{"compound": "Si", "space_group": "Fd3̄m", "system": "ordered alloy formed by replacing 1 out of every 16 Si atoms with Te, neutral Si15Te cell of symmetry F-43m, in shear on (111) along [11-2], other stresses relaxed", "method": "PBEsol", "remark": "not checked against measurements; another distortion may set in much earlier; the structure may change to another form before the highest stress; the functionals may not fail in the same way; earlier instabilities weren't tested; the crystal gives way abruptly", "ideal shear strength (first peak of the true stress) [GPa]": 2.75, "engineering shear strain at the peak stress [%]": 12.2}
{"compound": "Ge", "space_group": "Fd3̄m", "system": "ordered alloy formed by replacing 1 out of every 2 Ge atoms with Si, neutral GeSi cell of symmetry F-43m, in shear on (111) along [11-2], other stresses relaxed", "method": "r²SCAN", "remark": "not checked against measurements; earlier instabilities weren't tested", "ideal shear strength (first peak of the true stress) [GPa]": 8.02, "engineering shear strain at the peak stress [%]": 31.5, "change in the ideal shear strength from the pure host's [%]": 29.6}
{"compound": "HfO₂", "space_group": "P2₁/c", "system": "baddeleyite structure, axes a < b < c, β = 100°, in shear on (011) along [100], other stresses relaxed", "method": "PBEsol", "remark": "the same calculation in r2SCAN missed its lab check; the functionals may not fail in the same way", "ideal shear strength (first peak of the true stress) [GPa]": 12.8}
{"compound": "BAs", "space_group": "F-43m", "system": "in shear on (111) along [11-2], other stresses relaxed", "method": "HSE06 on r²SCAN geometries", "remark": "the same calculation in r2SCAN missed its lab check; a rough estimate, from a coarse k-mesh; another distortion may set in much earlier", "ideal shear strength (estimated at r2SCAN's peak strain) [GPa]": 21.6}
{"compound": "GaAs", "space_group": "F-43m", "system": "in shear on (001) along [110], other stresses relaxed", "method": "RPBE", "remark": "the same calculation in r2SCAN missed its lab check", "ideal shear strength (first peak of the true stress) [GPa]": 8.85}
{"compound": "LiNbO3", "space_group": "R3c", "system": "LiNbO3-type structure, in shear on (01-12) along [0-111], other stresses relaxed", "method": "PBEsol", "remark": "the same calculation in r2SCAN missed its lab check", "ideal shear strength (first peak of the true stress) [GPa]": 10.2}
{"compound": "GaN", "space_group": "P6₃mc", "system": "wurtzite structure, in shear on (10-10) along [0001], other stresses relaxed", "method": "PBEsol", "remark": "the same calculation in r2SCAN missed its lab check; in r2SCAN an instability sets in before the peak", "ideal shear strength (first peak of the true stress) [GPa]": 25.7}
{"compound": "InP", "space_group": "F4̄3m", "system": "ordered alloy formed by replacing 1 out of every 4 In atoms with Ga, neutral In3GaP4 cell of symmetry P-43m, in shear on (111) along [11-2], other stresses relaxed", "method": "r²SCAN", "remark": "not checked against measurements; earlier instabilities weren't tested", "ideal shear strength (first peak of the true stress) [GPa]": 5.29, "engineering shear strain at the peak stress [%]": 38.5, "change in the ideal shear strength from the pure host's [%]": 11.5}
{"compound": "ZrO₂", "space_group": "P4₂/nmc", "system": "tetragonal structure, in shear on (011) along [100], other stresses relaxed", "method": "r²SCAN", "remark": "this method missed its lab check", "ideal shear strength (first peak of the true stress) [GPa]": 1.45, "ratio of the ideal strength to the shear modulus": 0.023}
{"compound": "BN", "space_group": "F4̄3m", "system": "in shear on (111) along [1-10], other stresses relaxed", "method": "HSE06 on r²SCAN geometries", "remark": "the same calculation in r2SCAN missed its lab check", "ideal shear strength (estimated at r2SCAN's peak strain) [GPa]": 80.0}
{"compound": "Cu", "space_group": "Fm3̄m", "system": "in shear on (001) along [100], other stresses relaxed", "method": "r²SCAN", "remark": "this method missed its lab check", "ideal shear strength (first peak of the true stress) [GPa]": 7.04, "ratio of the ideal strength to the shear modulus": 0.077}
{"compound": "CoSi₂", "space_group": "Fm3̄m", "system": "fluorite-type structure, in shear on (111) along [-1-12], other stresses relaxed", "method": "PBEsol", "remark": "the same calculation in r2SCAN missed its lab check; in r2SCAN an instability sets in before the peak", "ideal shear strength (first peak of the true stress) [GPa]": 17.7}
{"compound": "C", "space_group": "Fd3̄m", "system": "under a constant hydrostatic pressure of 4 GPa, in shear on (111) along [11-2], other stresses relaxed, stress and strain counted from the hydrostatic state", "method": "RPBE", "remark": "not checked against measurements", "ideal shear strength (first peak of the true stress) [GPa]": 90.7, "engineering shear strain at the peak stress [%]": 31.5}
{"compound": "Fe", "space_group": "Im3̄m", "system": "in shear on (112) along [-1-11], other stresses relaxed", "method": "RPBE", "remark": "the same calculation in PBEsol missed its lab check; functionals differ widely for this metal", "ideal shear strength (first peak of the true stress) [GPa]": 5.28}
{"compound": "TaN", "space_group": "P6̄m2", "system": "WC-type structure, in shear on (11-22) along [-1-123], other stresses relaxed", "method": "r²SCAN", "remark": "this method missed its lab check", "ideal shear strength (first peak of the true stress) [GPa]": 74.7, "ratio of the ideal strength to the shear modulus": 0.249}
{"compound": "Ga₂O₃", "space_group": "C2/m", "system": "β-gallia-type structure, axes b < c < a, β = 104°, in shear on (100) along [00-1], other stresses relaxed", "method": "PBEsol", "remark": "the same calculation in r2SCAN missed its lab check", "ideal shear strength (first peak of the true stress) [GPa]": 14.1}